First-principles data

formula	case	method	remark	⁶⁷Zn NQCC (C_Q) [MHz]
InGaZnO4 in the amorphous state	Zn atom (bonded to 4 O; 3.60 Å from the defect) at an O vacancy holding one H (charge -1; as H on metal; the missing O was bonded to 1 In, 1 Ga and 1 Zn; nearest metals Ga at 1.8 Å, Zn at 2.1 Å, In at 2.6 Å, Zn at 2.7 Å and Zn at 3.3 Å)	HSE06 on r²SCAN geometries	such values missed their lab check; a learned potential made the glass; it may ionize in a larger cell; metals trap two of the electrons, and in HSE06 such forms are almost never as stable as charge +1; includes a lasting rearrangement of the glass	17.9